Computed values

r2SCAN gives substitutional Lu on the Gd site (LuGd) (site 1 of 3) in B-type gadolinium sesquioxide (1/12 substitution) a total magnetization of the cell of 77 Bohr magnetons and a maximum local spin moment of 6.754 Bohr magnetons.
BEEF-vdW gives Hf₃Zr₃CN₃ [P1, No. 1] a D(E) averaged from about 0.4 eV below to about 0.4 eV above EF of 0.563 states/eV per atom.
N12 gives the Co-Ni-Ag compound Co₃Ni₂Ag₃ [Cmmm, No. 65] a D(E) averaged from about 0.4 eV below to about 0.4 eV above EF of 1.336 states/eV per atom, a spin polarization ratio near the Fermi energy of -76.80 % and a maximum local spin moment of 1.715 Bohr magnetons.
HSE06 gives a neutral Ni vacancy (Vac_Ni) (site 1 of 3) in V-Ni compound V₃Ni₅ [Pbam, No. 55] (simulation box of 32 atoms) a D(E) averaged from about 0.4 eV below to about 0.4 eV above EF of 0.614 states/eV per atom.
PBEsol predicts that substitutional Sn on the Bi site (SnBi) in BiGaO₃ (bismuth gallium oxide) [Pmc2₁, No. 26] (1/6 substitution) has a total magnetization of the cell of 1 Bohr magnetons and a maximum local spin moment of 0.176 Bohr magnetons.
PBEsol predicts that Al substituting for Zn (next to 8 Hf, 1 Pt and 5 Zn) in Hf5PtZn4 [P4/mmm] (1 in 16) has a substitutional energy of -0.03 eV.
r2SCAN+rVV10+SOC gives a neutral Se-on-Sn antisite defect (SeSn) in Pb₃SnSSe₃ [P1, No. 1] (32 atoms per supercell, pure elements as reference) (remark: doubtful: it includes the strain energy of another functional's geometry) a formation enthalpy of 1.89 eV.
HSE06 predicts that a neutral C vacancy (Vac_C) in V₃C₂Si [P6₃/mmc, No. 194] (simulation box of 48 atoms) has a D(E) averaged from about 0.4 eV below to about 0.4 eV above EF of 0.459 states/eV per atom.
M05-2X gives Ba₂SiO₂S₂ [P2₁/m, No. 11] a calculated widest gap in the density of states around EF of 6.771 eV and a calculated highest occupied to lowest unoccupied eigenvalue gap of 6.771 eV.
r2SCAN+rVV10 predicts that CdIn₂GeO₆ [R3, No. 146] has a calculated widest gap in the density of states around EF of 1.602 eV and a calculated highest occupied to lowest unoccupied eigenvalue gap of 1.602 eV.
r2SCAN gives the (100) surface of Mg-Au-Ga compound MgAu₈Ga₂ [C2/m, No. 12] (slab thickness = 14.2 Å) a D(E) averaged from about 0.2 eV below to about 0.2 eV above EF of 0.253 states/eV per atom.
optPBE-vdW predicts that the Y-Pd-Ga compound YPdGa₂ [Cmcm, No. 63] has a D(E) averaged from about 0.4 eV below to about 0.4 eV above EF of 0.438 states/eV per atom.